[DFT-HSE06] N dopant at the O site of amorphous In-Ga-O with cation ratio In:Ga = 3:1, site-averaged, Fermi level at the conduction band minimum (n-type limit), ½N₂ and ½O₂ references (remark: a learned potential made the glass; not checked against measurements, and a related check on crystals missed; a single hole may be bound too weakly): E_f (q = 0) = 4.76 eV
[RPBE//rev-vdW-DF2] Mo(cyclo[CCHCHCHCH]) adsorbed on Si-terminated Mo3Si(110) (remark: the same calculation in rev-vdW-DF2 missed its lab check): E_form (ref. Mo(s), CH₄(g), H₂(g)) = 6.22 eV
[optB88-vdW//rev-vdW-DF2] CHCHCHCCH adsorbed on Al-terminated RuAl(100) (remark: the same calculation in rev-vdW-DF2 missed its lab check): formation energy referenced to gas-phase CH₄ and H₂ = 5.96 eV
[rev-vdW-DF2] Ir(CH₂CCH₂)* on Ir(111) (remark: this method missed its lab check): E_form (ref. Ir(s), CH₄(g), H₂(g)) = 3.74 eV
[r2SCAN+rVV10//rev-vdW-DF2] OH on O/Mo(110) at an O precoverage of 15.2 atoms/nm², supercell area of 1.12 nm² (remark: the same calculation in rev-vdW-DF2 missed its lab check on clean surfaces; the surface itself rearranges): formation energy referenced to gas-phase H₂O and H₂ = -0.19 eV, ΔE_ads relative to the clean surface (positive = weaker adsorption) = 1.37 eV
[r2SCAN+rVV10//rev-vdW-DF2] adsorbed CCCC(CF₂)O on Al-terminated θ-CuAl₂(001) (remark: the same calculation in rev-vdW-DF2 missed its lab check): formation energy referenced to gas-phase CH₄, H₂O, HF and H₂ = 9.12 eV
[optB88-vdW//rev-vdW-DF2] Hf(HN(CH3)2)(N(CH3)2)N adsorbed on Hf/N-terminated HfN(100) (remark: the same calculation in rev-vdW-DF2 missed its lab check; the program warned about an electronic state): energy of formation from Hf(s), CH₄(g), NH₃(g) and H₂(g) = 0.35 eV
[DD-PBE0] nitrogen-on-oxygen substitutional defect in Ga₂O₃ (amorphous), on a threefold O site with Ga neighbors at 1.81, 1.87 and 1.92 Å in the pristine host, Fermi energy at the conduction band edge, with respect to ½N₂ and ½O₂ (remark: a learned potential made the glass; not checked against measurements, and a related check on crystals missed; one site in one model): E_f (q = +1) = 7.18 eV, E_f (q = -1) = 2.65 eV
[rev-vdW-DF2] CHCHC on CH₃C-precovered Rh(111) (4.0 CH₃C/nm²), supercell area of 1.01 nm² (remark: this method missed its lab check on clean surfaces): formation energy referenced to gas-phase CH₄ and H₂ = 3.32 eV, ΔE_ads relative to the clean surface (positive = weaker adsorption) = 0.22 eV
[rev-vdW-DF2] cyclo[C(CC)CCHCHCH]* on Al/Co-terminated CoAl(110) (remark: this method missed its lab check): formation energy referenced to gas-phase CH₄ and H₂ = 8.62 eV
[rev-vdW-DF2] Ni(PF₃)₃ adsorbate on NiSi₂(111), Si-terminated (remark: this method missed its lab check): energy of formation from Ni(s), HF(g), PH₃(g) and H₂(g) = -6.42 eV
[RPBE//rev-vdW-DF2] SiH2CH3 adsorbed on Si-terminated tetragonal MoSi2(112) (remark: the same calculation in rev-vdW-DF2 missed its lab check): E_form (ref. CH₄(g), SiH₄(g), H₂(g)) = -0.16 eV
[DFT-HSE06] nitrogen substituting for oxygen in amorphous indium gallium zinc oxide (In:Ga:Zn = 4:2:3), O position, pre-defect bond distances (Å): 1.88 (Ga), 2.05 (Zn), 2.06 (Zn), 2.41 (In), EC − EF = 0, ref. ½N₂ and ½O₂ (remark: a learned potential made the glass; not checked against measurements, and a related check on crystals missed; a single hole may be bound too weakly; one site in one model): E_f (q = 0) = 4.73 eV
[rev-vdW-DF2] NH on the Si-terminated IrSi(011) surface (axes b < a < c) (remark: this method missed its lab check): formation energy referenced to gas-phase NH₃ and H₂ = 0.50 eV
[HSE06 (relaxed in HSE06)] F_i in a-In-Ga-Zn-O (In:Ga:Zn = 5:1:6), site where it relaxes to a fluoride ion in the -1 charge state, F coordinated to In (2.09 Å) and Zn (2.09 Å), Fermi level at the CBM, relative to ½F₂ (remark: a learned potential made the glass; not checked against measurements; one site in one model): E_f (q = -1) = -3.01 eV
[DD-PBE0] water interstitial (H2O or 2 OH) in amorphous In-Ga-Zn oxide of atomic ratio In:Ga:Zn = 4:1:1, at a site beside a void where it rests at charge 0 as two hydroxyls, with O bonded to In at 2.25 Å, In at 2.28 Å, In at 2.46 Å, and O bonded to In at 2.30 Å, In at 2.36 Å, In at 2.43 Å, In at 2.55 Å, Fermi level at the conduction band minimum, against water vapour (remark: a learned potential made the glass; not checked against measurements, and a related check on crystals missed; without dispersion; one site in one model): E_f (q = 0) = -1.38 eV
[optB88-vdW//rev-vdW-DF2] EtCp adsorbed on Ni(111) (remark: the same calculation in rev-vdW-DF2 missed its lab check): formation energy referenced to gas-phase CH₄ and H₂ = 5.27 eV
[RPBE//rev-vdW-DF2] SiIOH adsorbate on Mo₅Si₃(110), Si-terminated (remark: the same calculation in rev-vdW-DF2 missed its lab check): formation energy referenced to gas-phase H₂O, SiH₄, HI and H₂ = -1.79 eV
[HISS] one added water molecule (whole or as two hydroxyls) in amorphous InGaZnO4 of low density (4.75 g/cm³), at a site beside a void where it rests at charge 0 as two hydroxyls, with O bonded to Zn at 2.00 Å, In at 2.30 Å, In at 2.51 Å, and O bonded to Zn at 2.01 Å, In at 2.19 Å, Fermi level at the conduction band minimum, against water vapour (remark: a learned potential made the glass; not checked against measurements, and a related check on crystals missed; without dispersion; one site in one model): E_f (q = 0) = -0.90 eV
[DFT-r2SCAN] O_i in a-In-Zn-O (In:Zn = 1:5), at a site where it rests at charge 0 as a peroxide ion, with O bonded to In at 2.16 Å, In at 2.21 Å, and O bonded to Zn at 1.97 Å, Zn at 2.00 Å, Fermi level at the conduction band minimum, against ½O2 (remark: a learned potential made the glass; not checked against measurements, and a related check on crystals missed; one site in one model): E_f (q = 0) = 0.54 eV, E_f (q = -2) = -0.70 eV
[RPBE//rev-vdW-DF2] [CH3][N]1[Si]2[N]([CH3])[C]12[CH3] adsorbed on Ru(10-11) (remark: the same calculation in rev-vdW-DF2 missed its lab check; a bond is so stretched that an adsorbate may be little more than its pieces): formation energy referenced to gas-phase CH₄, NH₃, SiH₄ and H₂ = 3.90 eV
[DD-PBE0] one added water molecule (whole or as two hydroxyls) in amorphous In-Zn oxide (In:Zn = 1:1), at a site beside a void where it rests at charge 0 as two hydroxyls, with O bonded to Zn at 1.99 Å, Zn at 2.10 Å, In at 2.30 Å, and O bonded to In at 2.15 Å, In at 2.23 Å, Fermi level at the conduction band minimum, against water vapour (remark: a learned potential made the glass; not checked against measurements, and a related check on crystals missed; without dispersion; one site in one model): E_f (q = 0) = -1.05 eV
[DFT-r2SCAN] nitrogen substituting for oxygen in amorphous indium gallium zinc oxide (In:Ga:Zn = 1:3:2), relative to half a molecule each of N₂ and O₂, electron chemical potential at the CBM, O site with original nearest neighbours Ga at 1.86, 1.89 Å and In at 2.19 Å (remark: a learned potential made the glass; not checked against measurements, and a related check on crystals missed; one site in one model; includes a lasting rearrangement of the glass): E_f (q = +1) = 5.75 eV
[DFT-HSE06] oxygen vacancy near the a-HfO₂/a-InGaZn₄O₇ interface, with the Fermi level at the a-InGaZn₄O₇ VBM and O₂ molecules as reference state, 4.0 Å into a-InGaZn₄O₇ from interface 1, bonds to 1 indium and 3 zinc (remark: one site in one model; not converged with the cell's size; not checked against measurements): E_f (q = 0) = 3.38 eV